Crystal, Symmetry, Case, Method, Result
triclinic Ca2V2O7, P-1, uniaxial strain ∥ [010]: +1.5%, r²SCAN, longest distance from V to its first shell of neighbours 2.047 Å; mean transverse strain -0.202 %
VAu5, P2/m, -0.75% biaxial strain in the (001) plane, r²SCAN, longest distance from V to its first shell of neighbours 2.896 Å; strain normal to the (001) plane 1.122 %